First-principles data

InAgPBr (P2/m, #10), under 3 GPa pressure
functional: PET-OMAD-S (machine-learned potential)
volume: 20.7 Å³/atom

ordered Hf<sub>0.5</sub>Ti<sub>0.5</sub>W<sub>2</sub> (F-43m, #216), +1.5% [001]/[110] shear strain
functional: PET-OMat-S (machine-learned potential)
E(ε) − E(0): 1.364 meV per atom
shear component of the stress tensor: 1.608 GPa

AlGa<sub>2</sub>AsSb<sub>2</sub> (Imm2, #44), (001)-plane biaxial strain: -3%, cell clamped out of plane
functional: PBE0@PBE
calculated bandgap energy: 1.70 eV

AsNbO<sub>4</sub> (Pna2<sub>1</sub>, #33), uniaxial strain ε = +0.8% along [001]
functional: DFT-PBEsol
remark: doubtful
effective mass of electrons: 2.68 m_0

Ni<sub>5</sub>Co<sub>4</sub>Fe<sub>3</sub> (P2/m, #10), +4.5% [001]/[010] shear strain
functional: MACE-MPA-0 (machine-learned potential)
E(ε) − E(0): 9.402 meV per atom
shear component of the stress tensor: 5.977 GPa

ordered Ge<sub>0.25</sub>Si<sub>0.75</sub>O<sub>2</sub> (C2, #5), uniaxial ε_[010] = +1.6%, ε<sub>⊥</sub> = 0
functional: HSE06@PBE
calculated bandgap energy: 6.81 eV

calcite-type ZnCO<sub>3</sub>, (10-10)-plane biaxial strain: +1.5%
functional: DFT-PBEsol
direction-averaged hole mass m<sub>h</sub> (harmonic mean): 1.579 m_0
E(ε) − E(0): 1.975 meV per atom
⟨σ<sub>∥</sub>⟩ (tension positive): 2.821 GPa

Cu<sub>2</sub>NiCo (Pmm2, #25), uniaxial ε_[100] = +2%, ε<sub>⊥</sub> = 0
functional: DFT-PBE
⟨d<sub>NN</sub>⟩: 2.493 Å
shortest Cu nearest-neighbour distance: 2.504 Å
longest Cu bond length in the first coordination shell: 2.643 Å

Ga<sub>6</sub>TeSe<sub>2</sub>S<sub>3</sub>, isolated sheet, uniaxial strain ε<sub>xx</sub> = -1.6%, x ∥ shortest lattice vector
functional: r2SCAN+D3(BJ)
calculated minimum direct energy gap: 2.351 eV

TaLi<sub>3</sub>Te<sub>4</sub> (Pm-3m, #221)
functional: LAK
density of electronic states g(E) within roughly 0.2 eV on either side of the Fermi level: 0.622 states/eV per atom

ordered Ta<sub>1.5</sub>Nb<sub>1.5</sub>CN<sub>2</sub> (Cm, #8), under 2.5 GPa pressure
functional: DFT-PBEsol
lattice parameter a: 12.06 Å
cell parameter along the b axis: 2.989 Å
lattice parameter c: 7.499 Å
crystal density: 11.87 g/cc
⟨d<sub>NN</sub>⟩: 2.181 Å
shortest Nb nearest-neighbour distance: 2.165 Å

In2Ga3P4As (Imm2)
functional: GFN1-xTB (tight binding)
K<sub>0</sub>: 70 GPa